First-principles data

When Nb incorporated on the Mo sublattice (Nb_Mo) in MoNa2O4 (space group Fd-3m) (1 in 4) is calculated with optB88-vdW, the net spin moment of the cell is 1 μB and the largest spin moment on one atom is 0.207 μB. When a neutral In vacancy (V_In) in ordered In0.5Al0.5N (space group R-3m) (28-atom cell) is calculated with PBE (remark: doubtful: the moment doesn't fit the electron count, so bands are partly filled on this k-mesh), the net spin moment of the cell is 1.25 μB and the largest spin moment on one atom is 0.096 μB. We ran PBE+D3(BJ) on C substituting for N (next to 1 Ge and 2 Si) in Ge3Si3N8 (space group R3) (12.5% C) (remark: doubtful) and found that its net spin moment of the cell is 0.200 μB and its largest spin moment on one atom is 0.048 μB. We ran PBEsol on H incorporated on the O sublattice (H_O) in NiK2O2 (space group I4/mmm) (under -1% of biaxial strain in the (001) plane, 1 in 10) and found that its net spin moment of the cell is 9 μB and its largest spin moment on one atom is 1.189 μB. We ran PBEsol on a neutral interstitial Cu atom (Cu_i) in ZnLi6Cl8 (space group Fm-3m) (30-atom cell) (remark: doubtful) and found that its net spin moment of the cell is 0.111 μB and its largest spin moment on one atom is 0.044 μB. When As incorporated on the S sublattice (As_S) (site 1 of 3) in HgS (space group P63mc) (1 in 18) is calculated with PBEsol (remark: doubtful: the moment doesn't fit the electron count, so bands are partly filled on this k-mesh), the net spin moment of the cell is 0.512 μB and the largest spin moment on one atom is 0.062 μB. We ran r²SCAN on a neutral Sn vacancy (V_Sn) in SnNaSb (space group P63mc) (24-atom cell) (remark: doubtful: the moment doesn't fit the electron count, so bands are partly filled on this k-mesh) and found that its net spin moment of the cell is 0.776 μB and its largest spin moment on one atom is 0.110 μB. When a neutral Cs vacancy (V_Cs) in CsBrF4 (space group Immm) (24-atom cell) is calculated with PBEsol, the net spin moment of the cell is 0.997 μB and the largest spin moment on one atom is 0.062 μB. When C incorporated on the N sublattice (C_N) (site 4 of 6) in Al5InN6 (space group P3m1) (16.7% C) is calculated with PBEsol (remark: doubtful), the net spin moment of the cell is 0.181 μB and the largest spin moment on one atom is 0.082 μB. When Cd incorporated on the Pb sublattice (Cd_Pb) in antiperovskite PbCa3O (space group Pm-3m) (1 in 8) is calculated with PBEsol (remark: doubtful), the net spin moment of the cell is 0.043 μB. When a neutral Zn-on-Si antisite defect (Zn_Si) (site 2 of 2) in ZnSiO3 (space group Imm2) (30-atom cell) is calculated with PBEsol (remark: doubtful: the moment doesn't fit the electron count, so bands are partly filled on this k-mesh), the net spin moment of the cell is 1.55 μB and the largest spin moment on one atom is 0.102 μB. When a neutral N vacancy (site 7 of 8) in ScB7N8 (space group Cm) (48-atom cell) is calculated with PBE+D2 (remark: doubtful), the net spin moment of the cell is 1 μB.